Computed values

When LuScGaAlO$_{6}$ in Cm, no. 8 is calculated with mBJ, the calculated band gap is 5.34 eV.
We ran PBEsol on Au$_{5}$Pd$_{3}$Sn$_{8}$ in P-3m1, no. 164 (+0.75% biaxial strain parallel to (0001)) and found that its calculated band gap is 0.00 eV.
When Hf5C2N3 in R-3m is calculated with AM05+SOC, the calculated band gap is 0.00 eV.
We ran PBEsol on Co$_{2}$NiCu$_{2}$ in P3m1, no. 156 (-0.75% strain applied along the [0001] axis) and found that its calculated band gap is 0.00 eV.
We ran HSE06 on InTlTe in Pnma and found that its calculated band gap is 0.00 eV.
We ran r²SCAN on Pd$_{2}$InAs in Pmn2$_{1}$, no. 31 and found that its calculated band gap is 0.00 eV.
We ran r²SCAN on tetragonal PbTiO3 in P4mm (+1.6% uniaxial strain along [110], other dimensions held) and found that its calculated band gap is 2.14 eV.
When SrCaTi2O6 in P4/mmm is calculated with HSE06, the calculated band gap is 3.28 eV.
When tetragonal BaTiO$_{3}$ in P4mm, no. 99 is calculated with HSE06, the calculated band gap is 3.18 eV. In experiments on it, the band gap is 3.2 eV (undoped).
We ran HSE06 on Hf$_{3}$ZrS$_{6}$Se$_{2}$ in Pm, no. 6 (+1.5% biaxial strain parallel to (001)) and found that its calculated band gap is 1.39 eV.
We ran PBEsol on ordered Ta$_{0.5}$Nb$_{0.5}$Bi in C2, no. 5 and found that its calculated band gap is 0.00 eV.
We ran PBE on Sr$_{2}$PtTeO$_{6}$ in I4/m, no. 87 (remark: doubtful: the gap is so narrow that the bands may be crossed or inverted) and found that its calculated band gap is 0.14 eV.